Calculated properties

(110) Al3FeRh2 surface in P4/mmm, tetragonal, film thickness 8.3 Å by DFT-PBEsol -> work function φ 4.85 eV
(11-20) Ga2LaMgNi2 surface in P-3m1, trigonal, film thickness 4.2 Å by hybrid DFT (HSE06) -> work function φ 3.62 eV